| Formula | Method | Remark | Log10 of an upper bound on the high-pressure rate constant in s⁻¹ (200 °C) | Log10 of an upper bound on the high-pressure rate constant in s⁻¹ (300 °C) | Log10 of an upper bound on the high-pressure rate constant in s⁻¹ (400 °C) |
|---|---|---|---|---|---|
| gas-phase reaction B(SiH3)Cl2 → B(SiH3)Cl + Cl | a collision-limit estimate on ωB97M(2)//PBE0-D3(BJ) | not checked against measurements | -38.1 | -28.5 | -21.9 |
| gas-phase reaction [InMe2(NEt2)]2 → 2 InMe2(NEt2) | a collision-limit estimate on ωB97M-V//PBE0-D3(BJ) | not checked against measurements | -2.5 | 1.4 | 4.1 |